Simulation summary

r2SCAN run on TaNb6Ir in Cmmm finished: field gradient Vzz (Ir) = -0.87 ×10²¹ V/m², field gradient's asymmetry (Ir) = 0.70
r2SCAN run on Os6Eu4O19 in I23 finished: field gradient Vzz (Os) = 19.6 ×10²¹ V/m², field gradient's asymmetry (Os) = 0.46, quadrupole coupling size (Os) = 408 MHz, highest NQR line (Os) = 211 MHz